DFT results

Calculations on Be₂CuPt [P4/mmm] with r2SCAN yield a magnetic moment of 0.0 μB per atom.